NaCaBiO4 [P4122], ion: Na, by: vacancy, directions: 1; r²SCAN (on a learned potential's structures, which DFT didn't relax again where its forces were small, with any size correction from that potential's own relaxations); activation energy for sodium migration by the vacancy mechanism along the most favourable path: 0.22 eV